{"compound": "bare monoclinic HfO2(-111)", "system": "surface Hf atom (bonded to 6 O, and to S of the adsorbate; 1.1 Å below the adsorbate-free surface's top heavy atom) beside intact adsorbed EtSH, coverage 0.76 per nm²", "method": "r²SCAN ΔSCF on r²SCAN+rVV10 geometries", "remark": "its lab check passed, but had no case like this; its calibration, in a metal, may not carry over; at best metastable, as a reacted form is lower; less sure for a transition metal in a compound", "Hf 4f7/2 core-electron binding energy (CEBE) from the adsorbate-free substrate's vacuum level on a scale anchored to one measured line [eV]": 21.72}
{"compound": "SiCl₄/Si(100)-p(2×2), clean surface with buckled dimers", "system": "associative (non-dissociative) adsorption at 0.85 nm⁻²", "method": "r²SCAN+rVV10", "remark": "at best metastable, as a reacted form is lower in r2SCAN+rVV10", "deformation energy of the substrate [eV]": 0.01, "adsorbate deformation energy [eV]": 0.00, "interaction energy (E_int) of the distorted fragments, adsorbate and surface [eV]": -0.43, "change in nonlocal dispersion energy on adsorption [eV]": -0.30, "adsorption-induced change in zero-point energy [eV]": 0.01, "maximum adsorbate vibrational wavenumber (harmonic approximation) [1/cm]": 619}
{"compound": "the gas-phase reaction GeCl3(OSiMe3) → GeCl3 + OSiMe3", "method": "a collision-limit estimate on PBE0-D3(BJ)", "remark": "not checked against measurements", "upper-limit estimate of log10(k_∞ / s⁻¹) at T = 200 °C": -25.6, "upper-limit estimate of log10(k_∞ / s⁻¹) at T = 300 °C": -17.7, "upper-limit estimate of log10(k_∞ / s⁻¹) at T = 400 °C": -12.1}
{"compound": "iridium", "space_group": "Fm3̄m", "system": "hydrogen interstitial, at 1 bar H₂, assuming no compound formation", "method": "RPBE on rescaled r²SCAN geometries", "log₁₀ solubility of H (H/host atomic ratio) at 100 °C": -17.0, "log₁₀ solubility of H (H/host atomic ratio) at 400 °C": -10.7, "log₁₀ solubility of H (H/host atomic ratio) at 800 °C": -7.6}
{"compound": "Ga₂O₃ with an amorphous structure", "system": "O atom (neighbours Ga at 1.85 Å (which has 4 O), Ga at 1.87 Å (5 O), Ga at 1.90 Å (5 O)), defect-free quenched configuration #4, spectral broadening 1 eV, measured ZnO peak used as the energy calibration standard", "method": "LAK with a full core hole on r²SCAN geometries", "remark": "not checked against measurements; a learned potential made the glass", "O K-edge XAS peak cross-section (1st of 3 peaks) [Mb]": 1.21, "O K-edge absorption cross section at the 2nd of 3 peaks [Mb]": 0.75, "absolute height of the 3rd of 3 oxygen K-edge absorption peaks [Mb]": 0.71}
{"compound": "native oxide of Co metal (wurtzite CoO(0001) model, 5.7 bridging OH groups per nm²)", "system": "reaction Ru(EtCp)2 → C14H17Ru* + H* (by C-H scission, and then H2O leaves to the gas; Ru(EtCp)2 = bis(ethylcyclopentadienyl)ruthenium) at a full inhibitor layer of acetylacetone (enol) (bound by Hacac + OH* → C5H7O2* + H2O; 2.8 per nm²), less one molecule per cell,, A = 1.40 nm², P = 10 Pa", "method": "transition-state theory on rev-vdW-DF2//r²SCAN+rVV10", "remark": "not checked against measurements; an unconfirmed saddle; this method nearly closes the oxide's gap; with estimated vibrations", "log10(r_net / s⁻¹) per site at 150 °C, competing reactions neglected": -9.5, "log10(r_net / s⁻¹) per site at 250 °C, competing reactions neglected": -7.2, "log10(r_net / s⁻¹) per site at 350 °C, competing reactions neglected": -5.9}
{"compound": "molybdenum monophosphide", "space_group": "P6̄m2", "system": "unsupported Ø 0.59 nm nanowire with [0001] axial orientation, made, 6-atom Mo₃P₃ repeat unit, axial transport at 300 K", "method": "PBEsol + non-self-consistent spin-orbit coupling on rescaled r²SCAN geometries", "remark": "not checked against measurements; very sensitive to the Fermi level", "ballistic electrical conductance for a chemical potential shift of -0.2 eV [G₀]": 1.00, "ballistic electrical conductance for a chemical potential shift of -0.1 eV [G₀]": 1.00, "ballistic electrical conductance for a chemical potential shift of +0.1 eV [G₀]": 1.96, "ballistic electrical conductance for a chemical potential shift of +0.2 eV [G₀]": 2.22}
{"compound": "rutile TiO2", "system": "(001) film at +1% biaxial strain, space group I212121, the ideal rutile cell's axes a ≤ b, single domain at 0 K and fixed strain", "method": "r²SCAN+rVV10 with PBEsol's Born charges and ε∞", "remark": "this method missed its lab check; its symmetry isn't settled; undoped rutile TiO2 comes out much too soft", "smallest principal static dielectric constant ε_s,min": 227, "second-largest eigenvalue of the total (electronic + ionic) dielectric tensor": 228, "max. principal static k-value": 407}
{"compound": "gaseous ZrCl3(dmp)", "system": "dmp: 3-dimethylaminopropyl", "method": "PBE0-D3(BJ)", "d_min(Zr-Cl), central atom to ligand [Å]": 2.360, "longest zirconium-chlorine distance from centre to ligand [Å]": 2.379, "r(Zr-C) between the central atom and the ligand [Å]": 2.228, "r(Zr-N) between the central atom and the ligand [Å]": 2.436, "intrinsic atomic orbital partial charge on the central zirconium [e]": 1.31, "central-atom Zr charge from Bader charge analysis [e]": 2.34}
{"compound": "IGZO", "space_group": "R3m", "system": "substitutional gold on the gallium site, ordered cell, neutral defect", "method": "DFT (r2SCAN)", "distance of the gold atom from its nominal lattice position [Å]": 0.33}
{"compound": "interstitial H in amorphous In-Ga-Zn oxide (In:Ga:Zn = 3:1:2)", "system": "168-atom sample no. 1", "method": "r²SCAN + transition-state theory", "remark": "a learned potential made the glass; the activation energy is too high, to judge by measurements", "E_a(D) of the defect (q = +1, 100–400 °C) [eV]": 0.96, "log10 D_0 (cm²/s), q = +1, 100–400 °C": -2.5}
{"compound": "ferrite (elemental iron)", "system": "substitutional zirconium", "method": "DFT-PBEsol", "local magnetic moment on the solute atom [Bohr magnetons]": -0.3, "defect-induced magnetic moment change ΔM [Bohr magnetons]": -3.6}
{"compound": "a parallel bilayer of InSe sliding from AbbA BccB to AbbA CaaC stacking", "system": "under a vertical pressure of 2 GPa, sites lettered from the bottom, anions in capitals", "method": "rev-vdW-DF2", "remark": "not checked against measurements; sensitive to the choice of valence shells", "sliding barrier ΔE [meV per unit cell]": 43.86, "interlayer sliding barrier per unit area [meV/Å²]": 3.111, "interlayer shear strength [MPa]": 671}
{"compound": "near-interfacial V_O in Si₀.₅Ge₀.₅(001)/SiO₂/HfO₂ (Si₀.₅Ge₀.₅ pseudomorphic to Si)", "system": "2.2 Å into the amorphous SiO2 from interface 1, the upper (001) face of Si0.5Ge0.5 against SiO2, at a site bonded to 2 Si", "method": "TASK", "remark": "one site in one model; shallow levels aren't counted", "q (E_VBM ≤ E_F ≤ E_CBM, Si₀.₅Ge₀.₅) [e]": 0.00}
{"compound": "gaseous BMe(OtBu)", "system": "name: (tert-butoxo)(methyl)boron", "method": "r²SCAN-D4//ωB97X-D3(BJ)", "remark": "not checked against measurements", "vertical ionisation energy (VIE) [eV]": 7.05, "adiabatic IE [eV]": 5.39, "adiabatic electron affinity EA_ad [eV]": -0.08, "vertical detachment energy of the anion [eV]": 0.21}
{"compound": "Al(CH₃CH(CH₂)CH₃)I2 adspecies on (110)-oriented, aluminum-terminated gamma TiAl", "method": "detailed balance with unit sticking on r²SCAN+rVV10//rev-vdW-DF2", "remark": "the same calculation in rev-vdW-DF2 missed its lab check on binding energies; some starts fell apart, so it may be short-lived; the slab's lower magnetic state isn't used", "log10 k_des (s⁻¹) at 200 °C": -3.3, "log10 k_des (s⁻¹) at 300 °C": 0.4, "log10 k_des (s⁻¹) at 400 °C": 3.0}
{"compound": "non-crystalline Ga-Zn oxide of metal composition Ga:Zn = 1:2", "system": "Zn atom (bonded to 4 O at 2.02 to 2.12 Å), quenched, defect-free, sample ID 1", "method": "DFT (r2SCAN)", "remark": "such values missed their lab check; a learned potential made the glass", "electric quadrupole interaction constant C_Q(⁶⁷Zn) [MHz]": -14.4, "asymmetry parameter of the nuclear quadrupole interaction": 0.72}
{"compound": "α-aluminum(III) oxide", "space_group": "R3̄c", "system": "substitutional carbon on the oxygen site, charge +3, spin 1/2, about C1 symmetry, nucleus: O with 4 Al at 1.85 to 1.97 Å, 2.52 Å from the atom with the most spin", "method": "hybrid DFT (HSE06)", "¹⁷O hyperfine coupling (A_xx + A_yy + A_zz)/3 [MHz]": -15.7, "¹⁷O dipolar hyperfine coupling T (A∥ = a_iso + 2T) [MHz]": -7.63, "eQV_zz/h at the ¹⁷O nucleus [MHz]": 2.79, "nuclear quadrupole coupling asymmetry η": 0.21, "Voronoi spin population of the atom [electrons]": 0.043, "N_s↑ − N_s↓ in the atom's PAW sphere [electrons]": 0.002}
{"compound": "oxygen-vacancy–hydrogen complex near the interface of an amorphous HfO₂ film on amorphous InGa₃Zn₂O₈", "system": "in the amorphous HfO₂, 2.0 Å away from interface 1", "method": "DFT (r2SCAN)", "remark": "one site in one model; includes a wider rearrangement of the stack; a lower structure may be missing; the passivant doesn't stay bonded at the defect; not checked against measurements", "binding energy E_b referenced to an isolated H atom, positive for a bound state, for the Fermi level at the valence band maximum of amorphous InGa₃Zn₂O₈ [eV]": 5.50, "binding energy of H relative to a free H atom (positive if bound), Fermi level at midgap of amorphous InGa₃Zn₂O₈ [eV]": 4.64, "hydrogen binding energy (positive when bound, relative to the free atom) for E_F at the bottom of the conduction band of amorphous InGa₃Zn₂O₈ [eV]": 3.79}
{"compound": "a shorted capacitor of polar (Pca21) Hf0.5Zr0.5O2 (111) between Ru(0001) electrodes", "system": "6 cation planes thick, ordered alloy, hcp Ru strained to fit the film, abrupt single-domain model, polarization counted from cubic fluorite", "method": "r²SCAN+rVV10", "remark": "not checked against measurements", "algebraically smaller principal strain of the electrode made commensurate with the film (compression negative) [%]": -0.1, "maximum in-plane principal strain applied to the electrode to match the film (positive for tension) [%]": 2.6}
{"compound": "tetragonal rutile tin(IV) oxide", "system": "substitutional iron on the tin site, charge 0, spin 2, about D2h symmetry, nucleus: Sn with 6 O at 2.05 to 2.12 Å, 3.7 Å from the atom with the most spin, mean of 4 alike", "method": "hybrid DFT (HSE06)", "remark": "the isotropic part lacks core polarization", "a_iso(¹¹⁹Sn) [MHz]": -26.7, "anisotropic ¹¹⁹Sn hyperfine coupling constant b (A∥ = a + 2b) [MHz]": -0.85}
{"compound": "reaction Co(tmeda)Cl* + Al(CH3)2Cl2* → Co(tmeda)(CH3)Cl* + Al(CH3)Cl2* on Al/Co-terminated CoAl(110)", "system": "tmeda: tetramethylethylenediamine", "method": "r²SCAN+rVV10//rev-vdW-DF2", "remark": "the same calculation in rev-vdW-DF2 missed its lab check; the energy of spin polarization is rev-vdW-DF2's; a bond is so stretched that an adsorbate may be little more than its pieces; a pose with a barely broken bond is lower; may be too high, as its change with spin is borrowed; the barrier may be far too high, as the path may not begin at the reactant's lowest pose; only an estimate, as no saddle converged; the slab's lower magnetic state isn't used", "energy barrier measured from the isolated adsorbed reactants [eV]": 2.84}
{"compound": "O vacancy occupied by a single H atom in amorphous In-Ga-Zn-O (In:Ga:Zn = 1:4:1)", "system": "E_F − E_CBM = 0, vs. ½O₂ and ½H₂", "method": "HISS", "remark": "a learned potential made the glass; not checked against measurements; some of its traps are shallow in r2SCAN, and may ionise in a larger cell", "formation energy spread (1σ) over sites at charge -1 [eV]": 0.47}
{"compound": "CH₃C(CH₂)OH on Ni(111)", "method": "detailed balance with unit sticking on optB88-vdW//rev-vdW-DF2", "remark": "the same calculation in rev-vdW-DF2 missed its lab check on binding energies", "log10 k_des (s⁻¹) at 200 °C": 6.3, "log10 k_des (s⁻¹) at 300 °C": 8.2, "log10 k_des (s⁻¹) at 400 °C": 9.6}
{"compound": "bare Cu(111)", "system": "band of the symmetric Hf-Cl stretch of Cl bonded to Hf (one mode per cell) at the reacting site after the step HfCl4 → HfCl3* + Cl*, 0.9 nm² cell", "method": "DFT-PBEsol", "remark": "the product may have lower forms", "average interatomic distance in the bonds that stretch [Å]": 2.320}
{"compound": "Si•(O₂Si) dangling bond near the Si(001)/SiO₂ boundary in interface model 2", "system": "0.9 Å into the amorphous SiO2 from interface 1, total charge 0, reaction: Si• + H2 → Si-H + H", "method": "r²SCAN+rVV10 + transition-state theory with a kT/h prefactor", "remark": "one path at one site in one model; the same calculation in HSE06 missed its lab check", "base-10 logarithm of the zero-point-corrected forward rate in s⁻¹ at 125 °C": 2.8, "base-10 logarithm of the zero-point-corrected forward rate in s⁻¹ at 400 °C": 7.2}
{"compound": "a-Si₃N₄ with 4.3 NH₂/nm² and 4.3 NH/nm²", "system": "tetrakis(dimethylamido)molybdenum adsorbed, A = 1.16 nm², P = 10 Pa", "method": "transition-state theory on r²SCAN+rVV10", "remark": "not checked against measurements; one patch of a glass that a learned potential made; the reference surface relaxed to a lower form; the slab has a lower form", "log10 of the equilibrium fractional coverage of the molecular (non-dissociated) precursor state at 250 °C, ignoring its reactions": -7.4}
{"compound": "Ti3B4", "space_group": "Immm", "method": "DFT (r2SCAN)", "remark": "not checked against measurements", "EPC constant λ": 0.226, "transport e-ph coupling strength in the a direction, λ_tr,a": 0.265, "b-axis transport EPC constant": 0.248, "λ_tr along the c axis": 0.231, "logarithmic mean phonon energy, ω_log [meV]": 45.2}
{"compound": "amorphous-phase MgAl₂O₄", "system": "reaction Al-O + H2O → Al-OH + H-O of one molecule with one Al-O bond, at one 1.91 Å bond picked as typical, with the attacked Al bonded to 6 O, and the leaving O to 3 Al and 1 Mg at angles of 91°, 95° and 166° to the bond, at the transition state", "method": "r²SCAN+rVV10", "remark": "a learned potential made the glass; other bonds change too", "imaginary frequency (rest of the glass fixed) [1/cm]": 264, "distance between the attacked Al and the leaving O [Å]": 2.93, "distance of the molecule's oxygen atom from the attacked aluminum atom [Å]": 2.02, "separation between the incoming molecule's O and the transferred H [Å]": 0.98, "leaving O–transferred H separation [Å]": 1.65}
{"compound": "CHNH* fragmentation step giving CH* + NH* on an Ru(101̄5) slab", "method": "rev-vdW-DF2", "remark": "this method missed its lab check", "activation barrier relative to the adsorbed reactant [eV]": 0.85}
{"compound": "(110) surface of ZnF₂", "system": "reaction Zn(NH3)* + 2 F* → Zn vacancy + ZnF2(NH3)(g) at a top Zn atom (originally bonded to 5 F), 1.65 nm² supercell", "method": "rev-vdW-DF2//r²SCAN+rVV10", "remark": "not checked against measurements", "energy change on desorption of the etch product [eV]": 3.74}
{"compound": "non-crystalline In-Ga oxide of metal composition In:Ga = 1:1", "system": "In atom (bonded to 4 O at 2.02 to 2.09 Å), quenched, defect-free, sample ID 1", "method": "r²SCAN with semicore states", "remark": "such values missed their lab check, which had only other elements; a learned potential made the glass", "C_Q(¹¹⁵In) [MHz]": 278}